formula; system; theory; remark; oxygen-17 quadrupolar coupling C_Q [MHz]
amorphous InGaZnO4; "O atom (bonded to 1 In, 1 Ga and 1 Zn; 3.38 Å from the defect) at interstitial H (charge -1; as a hydroxyl; nearest metals Ga at 2.5 Å, Ga at 2.5 Å, Zn at 2.6 Å, Zn at 3.0 Å and In at 3.3 Å)"; LAK on r2SCAN geometries; "such values missed their lab check; a learned potential made the glass; it may ionize in a larger cell; metals trap two of the electrons, and in HSE06 such forms are almost never as stable as charge +1; includes a lasting rearrangement of the glass"; 4.82